Compound, Symmetry, System, Method, Remark, Result
hydroxylated (101) face of α-cristobalite SiO₂ with 4.9 OH nm⁻² present as single silanols, -, "band of the O-H stretch of OH bonded to Hf and Si (one mode per cell) at the reacting site after the step O-H* + Hf(NEtMe)4 → O-Hf(NEtMe)3* + HNEtMe, 1.6 nm² surface cell", r2SCAN+rVV10, such values missed their lab check in r2SCAN+rVV10; the product may have lower forms, harmonic wavenumber 3737 cm-1; anharmonic wavenumber (Morse estimate) 3546 cm-1; harmonic wavenumber with D in place of H 2721 cm-1
Si(110) slab with H atoms on the remaining surface sites, -, "band of the bend of SiH bonded to three Si (4 modes per cell) at the reacting site before the step Cl* + H* → HCl(g) (at two bonded surface atoms (Ge-Cl and Ge-H)), 1.3 nm² surface cell", rev-vdW-DF2, -, harmonic wavenumber (intensity-weighted mean) 601 cm-1
4H-SiC, "P6₃mc, no. 186", "nearest-neighbor Oᵢ–Mg_{Si} pair, 4H polytype, charge -2, C1 symmetry, local vibrational mode: the highest of 2 found about its light atoms, mainly a stretch of C-O", DFT-r2SCAN, -, harmonic wavenumber 1231 cm-1; harmonic wavenumber (¹⁸O in place of ¹⁶O at the defect's O) 1198 cm-1; harmonic wavenumber (¹³C in place of ¹²C at a C 1.41 Å from the defect's O) 1211 cm-1
"a-Si₃N₄ surface (4.3 NH₂ nm⁻², 4.3 NH nm⁻²)", -, "band of the antisymmetric N-H stretch of weakly hydrogen-bonded NH2 bonded to Si (mixed with the symmetric N-H stretch of hydrogen-bonded NH2 bonded to Si; one mode per cell), 1.2 nm² surface cell", r2SCAN+rVV10, "such values missed their lab check in r2SCAN+rVV10; one small patch, and a learned potential made the glass", harmonic wavenumber 3519 cm-1; harmonic wavenumber with D in place of H 2589 cm-1